At the HSE06 level, a complex of a Ga-for-Al substitution and a La-for-Al substitution in alpha-Al2O3 (space group R-3c, No. 167) (-1 charge state, S = 1/2, symmetry close to C1) (remark: this charge is never the stable one) shows a total spin population on the Al atoms of 0.03 electrons, a total spin population on the Ga atoms of 0.45 electrons, a total spin population on the La atoms of 0.00 electrons and a total spin population on the O atoms of 0.53 electrons. According to DD-PBE0 on HSE06 geometries, a complex of a Ge-for-Al substitution and an Y-for-Al substitution in wurtzite AlN (space group P63mc, No. 186) (0 charge state, S = 1/2, symmetry close to C1) (remark: this charge is never the stable one) has a total spin population on the Al atoms of 0.14 electrons, a total spin population on the Ge atoms of 0.27 electrons, a total spin population on the N atoms of 0.47 electrons and a total spin population on the Y atoms of 0.12 electrons.